Relaxed structures from a DFT study of S on Ge's site at the 90° Shockley partial in Ge (Fd-3m)

They can include metastable forms and reference structures, such as a clean host or a free molecule. Learned potentials proposed many of the starting structures, and made any amorphous part.

The defect in the dipole's cell (Ge575S), relaxed in r2SCAN:
576
Lattice="19.6782 -19.7375 0.0104 21.9969 19.7375 -0.0297 0 0 16.0607" pbc="T T T"
Ge 20.503 -16.859 0.04
Ge 22.784 -16.022 0.029
Ge 15.718 -13.591 0.036
Ge 22.691 -13.566 0.02
Ge 18.041 -12.756 0.031
Ge 24.969 -12.702 0.011
Ge 11.011 -10.308 0.031
Ge 18.013 -10.283 0.02
Ge 24.936 -10.263 0.003
Ge 13.346 -9.46 0.008
Ge 20.336 -9.459 0.013
Ge 20.368 -6.994 0.009
Ge 15.731 -6.161 0.008
Ge 22.692 -6.167 -0.001
Ge 29.543 -6.233 -0.006
Ge 8.614 -6.146 0.019
Ge 8.53 -3.669 0.008
Ge 15.833 -3.69 0.005
Ge 22.798 -3.704 -0.004
Ge 3.831 -2.878 0.033
Ge 18.205 -2.877 0
Ge 18.523 -0.424 0.006
Ge 7.676 2.916 0.003
Ge 21.152 2.875 -0.005
Ge 14.36 3.023 0.017
Ge 30.628 3.571 0.041
Ge 23.5 3.703 -0.007
Ge 37.809 3.67 0.031
Ge 16.662 3.77 0
Ge 30.656 6.077 0.016
Ge 16.721 6.207 0
Ge 23.61 6.165 -0.005
Ge 33.006 6.919 0.014
Ge 19.025 7.016 -0.007
Ge 25.953 6.973 -0.001
Ge 25.983 9.443 -0.001
Ge 19.045 9.466 -0.004
Ge 14.455 10.256 0.011
Ge 21.351 10.286 -0.008
Ge 28.318 10.257 0.014
Ge 14.423 12.689 0.032
Ge 21.315 12.743 -0.005
Ge 28.291 12.736 0.003
Ge 16.707 13.516 -0.021
Ge 23.621 13.565 -0.005
Ge 23.524 16.024 0.001
Ge 18.904 16.817 0.007
Ge 31.829 -3.086 0.067
Ge 38.278 -0.47 0.083
Ge 3.5 -0.414 0.101
Ge 1.133 0.414 0.064
Ge 7.955 0.448 0.083
Ge 35.482 2.798 0.074
Ge 13.926 0.645 0.277
Ge 32.304 -0.732 0.434
Ge 11.608 0.651 1.312
S 34.475 -0.731 1.411
Ge 11.045 3.004 1.846
Ge 12.234 -3.579 1.882
Ge 35.135 -3.017 1.915
Ge 28.838 -0.458 1.929
Ge 24.346 0.407 1.925
Ge 8.717 7.069 1.938
Ge 19.337 -16.02 2.048
Ge 19.233 -13.562 2.036
Ge 26.125 -13.527 2.003
Ge 14.506 -12.803 2.045
Ge 21.535 -12.735 2.025
Ge 14.503 -10.305 2.024
Ge 21.499 -10.277 2.017
Ge 28.375 -10.247 1.978
Ge 16.84 -9.467 2.03
Ge 30.69 -9.491 1.993
Ge 9.841 -9.442 2.036
Ge 23.802 -9.441 2.013
Ge 30.673 -7.071 1.992
Ge 16.874 -6.986 2.027
Ge 23.828 -6.989 2.007
Ge 9.845 -6.93 2.021
Ge 19.218 -6.17 2.019
Ge 26.138 -6.172 1.994
Ge 12.198 -6.085 1.952
Ge 5.035 -3.689 2.046
Ge 19.325 -3.702 2.018
Ge 26.228 -3.717 1.993
Ge 21.674 -2.873 2.002
Ge 28.542 -2.918 2.019
Ge 14.678 -2.816 1.99
Ge 21.971 -0.418 1.982
Ge 17.492 0.427 2.035
Ge 4.267 2.886 2.029
Ge 17.72 2.885 2.011
Ge 24.66 2.86 1.986
Ge 27.055 3.642 1.981
Ge 20.041 3.712 2.005
Ge 6.512 3.768 1.989
Ge 13.274 3.902 1.997
Ge 34.168 6.034 2.023
Ge 27.131 6.125 1.993
Ge 20.145 6.17 2.001
Ge 13.3 6.308 2.007
Ge 29.495 6.914 2.038
Ge 15.609 7.041 2.008
Ge 22.466 6.998 2
Ge 29.51 9.421 2.018
Ge 15.61 9.47 2.015
Ge 22.5 9.46 2.003
Ge 17.899 10.296 2.002
Ge 24.822 10.281 2.004
Ge 17.861 12.746 1.999
Ge 24.796 12.748 2.007
Ge 20.155 13.559 2.006
Ge 27.117 13.58 2.011
Ge 20.056 16.006 2.021
Ge 22.335 16.85 2.006
Ge 22.019 19.311 2.027
Ge 17.043 -16.863 2.061
Ge 32.965 -6.271 2.075
Ge 32.872 -3.836 2.121
Ge 7.357 -2.827 2.053
Ge 15.179 -0.384 2.085
Ge 4.676 0.435 2.107
Ge 39.37 0.412 2.083
Ge 31.744 2.744 2.105
Ge 34.201 3.508 2.105
Ge 7.09 -0.355 2.208
Ge 31.161 0.322 2.36
Ge 11.743 -0.356 3.615
Ge 35.917 0.28 3.771
Ge 11.131 -2.765 3.916
Ge 27.688 0.377 3.911
Ge 9.89 3.857 3.867
Ge 9.876 6.281 3.922
Ge 22.793 -16.011 4.047
Ge 15.74 -13.588 4.043
Ge 22.691 -13.56 4.033
Ge 18.054 -12.746 4.041
Ge 24.978 -12.729 4.021
Ge 11.007 -10.307 4.04
Ge 18.026 -10.281 4.032
Ge 24.937 -10.285 4.015
Ge 20.345 -9.457 4.025
Ge 27.229 -9.467 3.994
Ge 13.336 -9.432 4.021
Ge 20.376 -6.996 4.02
Ge 27.229 -7.04 4
Ge 13.351 -6.926 3.994
Ge 29.539 -6.309 4.001
Ge 22.694 -6.164 4.013
Ge 8.684 -6.058 4.039
Ge 15.713 -6.131 4.032
Ge 29.559 -3.905 4.009
Ge 22.798 -3.707 4.006
Ge 15.788 -3.649 4.037
Ge 36.319 -3.648 4.012
Ge 8.671 -3.535 4.033
Ge 3.803 -2.886 4.044
Ge 18.182 -2.862 4.027
Ge 25.12 -2.883 3.996
Ge 25.367 -0.428 3.967
Ge 1.155 0.422 4.043
Ge 20.873 0.42 4.024
Ge 28.171 2.81 4.025
Ge 14.295 2.911 3.981
Ge 21.166 2.876 4.007
Ge 7.625 3.018 4.023
Ge 16.607 3.716 4.013
Ge 23.515 3.701 3.994
Ge 37.812 3.683 4.027
Ge 16.699 6.171 4.013
Ge 23.623 6.168 4.001
Ge 33.003 6.92 4.029
Ge 19.007 6.994 4.006
Ge 25.969 6.979 3.998
Ge 12.163 7.08 4.01
Ge 19.034 9.448 4.003
Ge 12.155 9.501 4.013
Ge 26.003 9.459 4.005
Ge 14.468 10.266 4.025
Ge 21.34 10.274 4.011
Ge 28.343 10.292 4.016
Ge 21.307 12.73 4.014
Ge 28.339 12.79 4.012
Ge 16.701 13.608 3.982
Ge 23.61 13.557 4.012
Ge 23.505 16.014 4.015
Ge 18.927 16.896 4.02
Ge 20.515 -16.852 4.055
Ge 3.482 -0.421 4.055
Ge 18.501 -0.408 4.081
Ge 38.286 -0.392 4.113
Ge 14.038 0.448 4.065
Ge 35.537 2.737 4.075
Ge 30.62 3.553 4.137
Ge 30.651 6.064 4.075
Ge 14.451 12.695 4.055
Ge 31.786 -3.006 4.178
Ge 8.055 0.629 4.311
Ge 31.278 -0.648 4.691
Ge 10.364 0.642 5.352
Ge 28.943 -0.638 5.724
Ge 34.997 -0.372 5.925
Ge 10.925 2.985 5.875
Ge 26.125 -13.509 6.043
Ge 14.558 -12.742 6.044
Ge 21.536 -12.736 6.044
Ge 14.529 -10.264 6.027
Ge 21.495 -10.28 6.036
Ge 28.386 -10.255 5.996
Ge 23.798 -9.454 6.023
Ge 30.686 -9.455 6.029
Ge 9.838 -9.445 6.047
Ge 16.861 -9.446 6.035
Ge 16.89 -6.976 6.028
Ge 23.816 -7.006 6.021
Ge 30.683 -7.033 6.031
Ge 9.844 -6.939 6.044
Ge 19.231 -6.165 6.026
Ge 26.122 -6.2 6.008
Ge 12.192 -6.092 6.018
Ge 26.182 -3.762 6.007
Ge 5.018 -3.71 6.04
Ge 19.34 -3.703 6.021
Ge 12.22 -3.588 5.992
Ge 28.485 -3.013 5.989
Ge 21.686 -2.871 6.015
Ge 7.32 -2.823 6.03
Ge 35.176 -2.847 6.03
Ge 21.987 -0.418 6.021
Ge 24.323 0.424 5.993
Ge 4.273 2.899 6.044
Ge 17.706 2.877 6.023
Ge 24.637 2.877 6.012
Ge 13.235 3.748 5.997
Ge 20.037 3.704 6.012
Ge 27.011 3.684 6.009
Ge 34.329 3.676 6.045
Ge 34.234 6.145 6.036
Ge 13.269 6.194 6.001
Ge 20.143 6.167 6.011
Ge 27.113 6.154 6.016
Ge 8.734 7.049 5.956
Ge 15.575 7.001 6.018
Ge 22.469 6.986 6.01
Ge 29.469 6.954 6.047
Ge 15.594 9.444 6.029
Ge 22.5 9.449 6.014
Ge 29.5 9.445 6.031
Ge 17.887 10.284 5.998
Ge 24.823 10.266 6.014
Ge 17.857 12.738 5.986
Ge 24.791 12.733 6.015
Ge 20.152 13.565 6.018
Ge 27.109 13.561 6.019
Ge 20.059 16.018 6.021
Ge 22.346 16.856 6.028
Ge 17.04 -16.857 6.07
Ge 19.335 -16.019 6.064
Ge 19.235 -13.561 6.051
Ge 32.981 -6.251 6.071
Ge 32.978 -3.829 6.121
Ge 14.632 -2.814 6.07
Ge 6.809 -0.384 6.14
Ge 4.506 0.431 6.09
Ge 17.322 0.432 6.091
Ge 39.477 0.436 6.056
Ge 32.006 2.802 6.131
Ge 6.523 3.793 6.052
Ge 22.121 19.327 6.061
Ge 14.896 -0.345 6.204
Ge 32.688 0.404 6.381
Ge 10.229 -0.389 7.63
Ge 27.939 0.347 7.818
Ge 10.852 -2.802 7.924
Ge 25.515 -0.431 7.938
Ge 9.89 3.842 7.916
Ge 24.979 -12.691 8.043
Ge 18.023 -10.268 8.049
Ge 24.949 -10.248 8.034
Ge 13.346 -9.455 8.035
Ge 20.344 -9.448 8.043
Ge 27.25 -9.431 8.004
Ge 13.377 -6.966 8.01
Ge 20.372 -6.986 8.039
Ge 27.268 -6.991 8.015
Ge 15.731 -6.158 8.038
Ge 22.696 -6.161 8.029
Ge 29.574 -6.189 8.032
Ge 8.613 -6.145 8.05
Ge 36.327 -3.781 7.989
Ge 8.529 -3.668 8.04
Ge 15.832 -3.688 8.035
Ge 22.8 -3.699 8.026
Ge 29.612 -3.743 8.033
Ge 18.204 -2.876 8.029
Ge 25.132 -2.875 8.011
Ge 18.524 -0.423 8.034
Ge 38.362 -0.42 8.035
Ge 20.858 0.423 8.009
Ge 36.053 0.388 7.961
Ge 28.211 2.813 7.975
Ge 7.674 2.917 8.035
Ge 21.152 2.876 8.024
Ge 14.36 3.023 8.045
Ge 23.5 3.704 8.02
Ge 16.662 3.77 8.027
Ge 30.653 6.088 8.043
Ge 16.722 6.208 8.025
Ge 23.61 6.166 8.023
Ge 9.866 6.264 7.965
Ge 32.999 6.942 8.033
Ge 12.165 7.039 8.004
Ge 19.023 7.022 8.015
Ge 25.953 6.974 8.027
Ge 25.983 9.443 8.029
Ge 12.159 9.459 8.006
Ge 19.042 9.475 8.013
Ge 14.458 10.259 8.039
Ge 21.351 10.286 8.021
Ge 28.317 10.257 8.041
Ge 21.316 12.741 8.024
Ge 28.291 12.737 8.033
Ge 16.719 13.523 8.002
Ge 23.623 13.564 8.027
Ge 23.527 16.023 8.031
Ge 18.9 16.848 8.026
Ge 20.519 -16.851 8.073
Ge 22.797 -16.013 8.063
Ge 15.74 -13.562 8.061
Ge 22.701 -13.556 8.051
Ge 18.057 -12.734 8.058
Ge 11.008 -10.293 8.06
Ge 3.835 -2.878 8.067
Ge 1.191 0.425 8.124
Ge 7.95 0.448 8.118
Ge 35.532 2.824 8.059
Ge 30.626 3.586 8.055
Ge 37.834 3.711 8.052
Ge 14.435 12.691 8.066
Ge 31.921 -2.974 8.15
Ge 3.536 -0.412 8.155
Ge 13.927 0.644 8.305
Ge 32.497 -0.631 8.657
Ge 11.608 0.65 9.341
Ge 34.788 -0.627 9.757
Ge 12.234 -3.577 9.913
Ge 11.045 3.002 9.875
Ge 26.126 -13.528 10.035
Ge 21.501 -10.274 10.047
Ge 28.375 -10.25 10.007
Ge 30.688 -9.497 10.021
Ge 23.804 -9.439 10.042
Ge 30.68 -7.079 10.021
Ge 23.829 -6.987 10.036
Ge 19.217 -6.169 10.048
Ge 26.139 -6.169 10.022
Ge 12.198 -6.084 9.982
Ge 19.322 -3.701 10.047
Ge 26.229 -3.715 10.019
Ge 35.217 -3.015 10.015
Ge 21.669 -2.872 10.029
Ge 28.541 -2.91 10.045
Ge 14.678 -2.815 10.021
Ge 21.965 -0.416 10.011
Ge 28.79 -0.446 9.953
Ge 24.338 0.409 9.952
Ge 17.72 2.886 10.04
Ge 24.657 2.862 10.015
Ge 34.175 3.535 10.046
Ge 27.051 3.645 10.007
Ge 20.04 3.715 10.033
Ge 6.513 3.768 10.023
Ge 13.274 3.899 10.027
Ge 27.129 6.128 10.023
Ge 34.16 6.055 10.036
Ge 20.143 6.176 10.027
Ge 13.3 6.304 10.035
Ge 15.61 7.036 10.035
Ge 22.466 6.997 10.03
Ge 8.717 7.066 9.968
Ge 29.508 9.426 10.048
Ge 15.613 9.461 10.04
Ge 22.499 9.459 10.033
Ge 17.903 10.286 10.028
Ge 24.822 10.279 10.035
Ge 17.867 12.728 10.021
Ge 24.796 12.746 10.039
Ge 20.154 13.559 10.033
Ge 27.118 13.577 10.043
Ge 20.053 16.01 10.03
Ge 22.333 16.849 10.037
Ge 17.051 -16.854 10.079
Ge 19.345 -16.014 10.078
Ge 19.236 -13.557 10.063
Ge 14.506 -12.795 10.065
Ge 21.538 -12.732 10.055
Ge 14.501 -10.298 10.053
Ge 16.84 -9.464 10.059
Ge 9.839 -9.437 10.068
Ge 16.873 -6.983 10.057
Ge 9.844 -6.927 10.054
Ge 32.966 -6.284 10.107
Ge 5.036 -3.691 10.079
Ge 7.358 -2.828 10.087
Ge 15.181 -0.383 10.115
Ge 17.495 0.428 10.064
Ge 39.38 0.42 10.07
Ge 31.711 2.766 10.131
Ge 4.27 2.885 10.065
Ge 29.491 6.923 10.064
Ge 22.029 19.312 10.064
Ge 32.955 -3.863 10.152
Ge 4.687 0.435 10.16
Ge 7.097 -0.356 10.253
Ge 31.086 0.356 10.368
Ge 11.744 -0.356 11.645
Ge 35.767 0.361 11.842
Ge 11.132 -2.765 11.948
Ge 27.658 0.381 11.943
Ge 9.891 3.852 11.898
Ge 24.933 -10.289 12.045
Ge 27.225 -9.472 12.022
Ge 20.371 -7 12.049
Ge 27.224 -7.045 12.028
Ge 13.351 -6.926 12.026
Ge 29.533 -6.317 12.022
Ge 22.689 -6.167 12.041
Ge 29.556 -3.913 12.025
Ge 36.329 -3.778 12.041
Ge 22.789 -3.709 12.032
Ge 25.108 -2.884 12.018
Ge 25.344 -0.427 11.999
Ge 38.174 -0.439 12.01
Ge 35.487 2.827 12.03
Ge 14.296 2.911 12.012
Ge 21.164 2.878 12.037
Ge 16.608 3.715 12.044
Ge 23.515 3.701 12.026
Ge 37.811 3.682 12.044
Ge 16.699 6.169 12.043
Ge 23.622 6.168 12.032
Ge 9.874 6.275 11.951
Ge 19.007 6.991 12.038
Ge 25.968 6.978 12.03
Ge 12.16 7.069 12.039
Ge 19.035 9.444 12.035
Ge 12.151 9.486 12.04
Ge 26.002 9.458 12.036
Ge 21.34 10.273 12.041
Ge 28.342 10.291 12.049
Ge 21.305 12.73 12.042
Ge 28.34 12.788 12.045
Ge 16.715 13.52 12.037
Ge 23.608 13.555 12.044
Ge 23.502 16.013 12.044
Ge 18.895 16.846 12.037
Ge 20.509 -16.855 12.087
Ge 22.789 -16.015 12.079
Ge 15.726 -13.586 12.069
Ge 22.687 -13.564 12.065
Ge 18.047 -12.753 12.068
Ge 24.974 -12.733 12.052
Ge 11.007 -10.309 12.071
Ge 18.019 -10.286 12.061
Ge 20.34 -9.463 12.054
Ge 13.335 -9.432 12.052
Ge 8.684 -6.059 12.073
Ge 15.712 -6.131 12.063
Ge 15.788 -3.648 12.068
Ge 8.672 -3.537 12.066
Ge 3.8 -2.887 12.077
Ge 18.182 -2.861 12.058
Ge 3.465 -0.424 12.1
Ge 18.501 -0.407 12.113
Ge 1.125 0.417 12.092
Ge 14.039 0.448 12.095
Ge 20.874 0.422 12.056
Ge 28.157 2.813 12.055
Ge 7.627 3.014 12.056
Ge 30.642 6.083 12.106
Ge 33 6.917 12.057
Ge 14.465 10.237 12.054
Ge 14.448 12.654 12.076
Ge 31.787 -3.021 12.162
Ge 30.598 3.58 12.158
Ge 8.065 0.627 12.348
Ge 31.209 -0.668 12.643
Ge 10.37 0.642 13.386
Ge 28.914 -0.655 13.745
Ge 34.86 -0.473 13.926
Ge 10.928 2.985 13.907
Ge 28.378 -10.266 14.024
Ge 23.805 -7.016 14.049
Ge 26.109 -6.211 14.035
Ge 12.193 -6.093 14.05
Ge 26.157 -3.774 14.027
Ge 12.222 -3.588 14.023
Ge 28.455 -3.031 13.995
Ge 21.685 -2.872 14.045
Ge 35.147 -2.932 14.013
Ge 24.32 0.423 14.032
Ge 24.636 2.876 14.045
Ge 13.237 3.747 14.029
Ge 20.037 3.704 14.044
Ge 27.01 3.684 14.045
Ge 13.269 6.191 14.033
Ge 20.142 6.166 14.045
Ge 8.73 7.041 13.985
Ge 22.468 6.986 14.042
Ge 22.499 9.449 14.046
Ge 17.891 10.258 14.045
Ge 24.822 10.265 14.046
Ge 17.864 12.702 14.037
Ge 24.79 12.733 14.046
Ge 20.146 13.558 14.048
Ge 20.056 16.014 14.046
Ge 17.005 -16.87 14.096
Ge 19.313 -16.039 14.092
Ge 19.215 -13.577 14.081
Ge 26.121 -13.515 14.073
Ge 14.551 -12.752 14.077
Ge 21.521 -12.75 14.074
Ge 14.525 -10.271 14.058
Ge 21.485 -10.292 14.066
Ge 9.84 -9.451 14.081
Ge 16.857 -9.453 14.066
Ge 23.788 -9.464 14.052
Ge 30.678 -9.472 14.055
Ge 30.666 -7.054 14.053
Ge 16.888 -6.981 14.059
Ge 9.845 -6.943 14.076
Ge 32.969 -6.293 14.083
Ge 19.229 -6.169 14.056
Ge 32.938 -3.88 14.115
Ge 5.018 -3.712 14.071
Ge 19.339 -3.706 14.052
Ge 7.319 -2.824 14.061
Ge 14.633 -2.813 14.102
Ge 21.985 -0.419 14.056
Ge 4.506 0.43 14.12
Ge 17.322 0.432 14.124
Ge 39.278 0.397 14.065
Ge 31.973 2.816 14.143
Ge 4.271 2.896 14.074
Ge 17.706 2.878 14.055
Ge 34.311 3.646 14.084
Ge 6.521 3.789 14.082
Ge 34.23 6.128 14.065
Ge 27.112 6.154 14.05
Ge 15.575 6.993 14.053
Ge 29.468 6.957 14.086
Ge 15.593 9.433 14.064
Ge 29.5 9.446 14.066
Ge 27.109 13.559 14.05
Ge 22.337 16.852 14.057
Ge 21.999 19.316 14.07
Ge 6.809 -0.385 14.171
Ge 14.896 -0.345 14.235
Ge 32.581 0.396 14.31
Ge 10.233 -0.39 15.661
Ge 27.954 0.336 15.859
Ge 35.94 0.338 15.939
Ge 9.891 3.842 15.947
Ge 27.235 -9.452 16.033
Ge 13.377 -6.97 16.04
Ge 27.241 -7.019 16.044
Ge 29.527 -3.801 16.044
Ge 36.322 -3.776 15.988
Ge 25.131 -2.88 16.042
Ge 10.853 -2.803 15.955
Ge 25.523 -0.436 15.974
Ge 20.858 0.421 16.044
Ge 28.212 2.805 16.009
Ge 9.865 6.264 15.996
Ge 12.164 7.038 16.035
Ge 12.155 9.459 16.037
